Computed values

Within PBEsol ΔSCF on r2SCAN+rVV10 geometries, an N atom (in Cl3H3MoN2; bonded to 2 H and N; donating an H bond to O) of the adsorbed product of the step O-MoCl4* + N2H4 → O-MoCl3(NHNH2)* + HCl (earlier: MoCl5 binds at O-H and loses Cl as HCl) on α-cristobalite SiO$_2$(101) surface with 4.9 single silanol groups per nm² (adsorbate coverage of 0.61 per nm²) (remark: its lab check passed, but had no case like this; the product may have lower forms) is found to have an E$_B$(N 1s) (adsorbate-free surface E$_{vac}$ = 0, calibrated to one experimental line) of 405.78 eV. Within r2SCAN ΔSCF on r2SCAN+rVV10 geometries, a surface N atom (bonded to 2 H and Si, and to Hf of the adsorbate; donating an H bond to N; 0.1 Å above the adsorbate-free surface's top heavy atom; one of 3 alike) beside the adsorbed product of the step N-HfCl3* + N2H4 → N-HfCl2(NHNH2)* + HCl (earlier: HfCl4 binds at N-H and loses Cl as HCl) on NH$_2$/NH-terminated β-Si$_3$N$_4$(0001) with 6.0 NH$_2$ nm⁻² and 6.0 NH nm⁻² (adsorbate coverage of 0.67 per nm²) (remark: its lab check passed, but had no case like this; the product may have lower forms) is found to have an E$_B$(N 1s) (adsorbate-free surface E$_{vac}$ = 0, calibrated to one experimental line) of 402.41 eV, a ΔE$_B$(N 1s) relative to the substrate line of 1.99 eV, a N 1s CLS in the initial-state approximation, relative to the substrate peak of 1.32 eV and a ΔBE_final(N 1s) vs. substrate peak of 0.67 eV. Within RPBE ΔSCF on r2SCAN+rVV10 geometries, an N atom (in C4H12N2Ti; bonded to 2 C and Ti) of the adsorbed product of the step Ti(NMe2)3* → Ti(NMe2)2* + NMe2* (earlier: Ti(NMe2)4 dissociates at its bond to NMe2) on bare Ru(0001) (coverage 0.99 per nm²) (remark: its lab check passed, but had no case like this; the product may have lower forms; the hole is probably overscreened in this small cell) is found to have a N 1s binding energy (referenced to the Fermi level, calibrated to one measured line) of 397.74 eV. Within HSE06 ΔSCF on r2SCAN+rVV10 geometries, an N atom (in C8H26N4Zr; bonded to 2 C and Zr; one of 2 alike) of reacted Zr(NMe2)4 (turned into C8H26N4Zr (with H2 from the slab, on O)) on (0001)-oriented 4H-SiC with a single OH attached to every outermost silicon atom (adsorbate coverage of 1.02 per nm²) (remark: its lab check passed, but had no case like this; an idealized termination; other products may be lower) is found to have an E$_B$(N 1s) (adsorbate-free surface E$_{vac}$ = 0, calibrated to one experimental line) of 402.51 eV. Within PBEsol ΔSCF on r2SCAN+rVV10 geometries, an N atom (in C9H24HfN3; bonded to 2 C and Hf; one of 2 alike) of the adsorbed product of the step O-H* + Hf(NEtMe)4 → O-Hf(NEtMe)3* + HNEtMe on hydroxylated monoclinic HfO2(001), with 7.6 bridging OH per nm² (coverage 0.95 per nm²) (remark: its lab check passed, but had no case like this; the product may have lower forms) is found to have an E$_B$(N 1s) (adsorbate-free surface E$_{vac}$ = 0, calibrated to one experimental line) of 402.46 eV. An N atom (bonded to 2 H and C, and to Al of the surface) of intact adsorbed aniline on F-terminated amorphous Al$_2$O$_3$ (7.2 F nm⁻²) (adsorbate coverage of 0.90 per nm²) was studied in HSE06 ΔSCF on r2SCAN+rVV10 geometries (remark: its lab check passed, but had no case like this; one small patch, and a learned potential made the glass; the surface is metastable, as it has a lower form; a bond of the surface opens), where its E$_B$(N 1s) (adsorbate-free surface E$_{vac}$ = 0, calibrated to one experimental line) equals 407.32 eV. Within RPBE ΔSCF on r2SCAN+rVV10 geometries, an N atom (in C4H12N2Si; bonded to 2 C and Si, and to Rh of the surface) of reacted SiH2(NMe2)2 (split into C4H12N2Si (on Rh) and 2 × H (on Rh)) on pristine Rh(111) (adsorbate coverage of 1.01 per nm²) (remark: its lab check passed, but had no case like this; other products may be lower) is found to have a N 1s binding energy (referenced to the Fermi level, calibrated to one measured line) of 398.91 eV. An N atom (in C2H6N; bonded to 2 C, and to 2 Mo of the surface) of reacted ZrCp(NMe2)3 (split into C9H17N2Zr (on Mo and O) and C2H6N (on Mo)) on Mo(110), with half a layer of O in threefold hollows (2×1) (coverage 0.89 per nm²) was studied in RPBE ΔSCF on r2SCAN+rVV10 geometries (remark: its lab check passed, but had no case like this; other products may be lower), where its N 1s binding energy (referenced to the Fermi level, calibrated to one measured line) equals 398.33 eV.